First-principles data

Crystal & Space group & System & Theory & Remark & Result \\
\hline
CuPt2Ni & Pmmm, no. 47 & - & rev-vdW-DF2+SOC & - & N(E) within ~0.2 eV of E_F 1.217 states/eV per atom; maximum site-projected spin moment 0.666 Bohr magnetons; largest single-atom μ_orb (magnitude) 0.082 Bohr magnetons \\
Nb2Mo2CN3 & P2/m & - & AM05 & - & N(E) within ~0.2 eV of E_F 0.279 states/eV per atom \\
TiPdAu & I4mm & - & SCAN & - & N(E) within ~0.2 eV of E_F 0.423 states/eV per atom; average Fermi velocity 4.307 10⁵ m/s \\
Cd5Au & P-62m, no. 189 & on the lattice of AuAg5 & HSE06 & - & N(E) within ~0.2 eV of E_F 0.197 states/eV per atom \\
β-Ni4Mo & - & +3% biaxial strain in the (001) plane & LDA & - & N(E) within ~0.2 eV of E_F 0.936 states/eV per atom; E_strain 15.49 meV/atom; mean in-plane stress (negative in compression) 7.320 GPa \\
CoPtO2 delafossite & - & - & optB86b-vdW & doubtful: the average over energy may be far from the value at the Fermi level itself, and can even change the other way & N(E) within ~0.2 eV of E_F 0.213 states/eV per atom \\
Al2BaC2 & P-3m1, no. 164 & - & LDA & - & N(E) within ~0.2 eV of E_F 0.334 states/eV per atom \\
W2N & P6_3/mmc, no. 194 & +0.8% biaxial strain in the (0001) plane & HSE06 & - & N(E) within ~0.2 eV of E_F 0.424 states/eV per atom; E_strain 4.055 meV/atom; mean in-plane stress (negative in compression) 6.513 GPa \\
Pd3Si & Pm-3m & on the lattice of Ni3Si & LDA & - & N(E) within ~0.2 eV of E_F 0.240 states/eV per atom; average Fermi velocity 3.570 10⁵ m/s \\
Ca4Pt & Pm-3m & - & vdW-DF3-opt2 & - & N(E) within ~0.2 eV of E_F 0.661 states/eV per atom \\
PdPtHfZn & F-43m, no. 216 & on the lattice of MgHfPtPd & PBEsol & - & N(E) within ~0.2 eV of E_F 0.518 states/eV per atom; average Fermi velocity 5.807 10⁵ m/s; Drude ħω_p (rms average over x, y and z) 5.426 eV; direction-averaged resistivity scaling figure of merit (ρ_0λ) 10.34 10⁻¹⁶ Ω m² \\
CuLa2Si & Pmm2, no. 25 & - & rev-vdW-DF2 & - & N(E) within ~0.2 eV of E_F 0.784 states/eV per atom; average Fermi velocity 2.647 10⁵ m/s \\
In2Al2PSb3 & P3m1 & - & HSE06 & - & N(E) within ~0.2 eV of E_F 0.025 states/eV per atom \\
SnGe & Pmna, no. 53 & +1% uniaxial strain along [010] & r2SCAN & - & N(E) within ~0.2 eV of E_F 0.072 states/eV per atom; E_strain 0.799 meV/atom; uniaxial stress (tension positive) 0.852 GPa \\
ZnRhV & P4/nmm, no. 129 & -3% biaxial strain in the (001) plane & HSE06 & doubtful: the average over energy may be far from the value at the Fermi level itself, and can even change the other way & N(E) within ~0.2 eV of E_F 0.353 states/eV per atom \\
Sr2CaInO & P4/mmm & - & WC & doubtful & N(E) within ~0.2 eV of E_F 0.501 states/eV per atom \\